crystal & symmetry & system & functional & remark & average electron effective mass [m0] & measured \\
\hline
C$_{22}$H$_{12}$N$_{2}$O$_{2}$S & P$\bar{1}$, no. 2 & pressurized to 3 GPa & HSE06+D3(BJ) & doubtful: the cell may not be fully relaxed & 3.63 & - \\
MgO$_{4}$Sn$_{3}$ & P4mm, no. 99 & pressurized to 1 GPa & revTPSS & - & 0.40 & - \\
chalcopyrite P$_{2}$SiZn & - & biaxially strained by -2.4% in the (110) plane & GGA-PBEsol & - & 0.34 & unstrained P2SiZn (I-42d): electron mass 0.4 m_e (single crystal) \\
lithium niobate-type MgO$_{3}$Ti & - & uniaxial strain ∥ [1$\bar{1}$00]: +2.25% & GGA-PBEsol & doubtful & 1.83 & - \\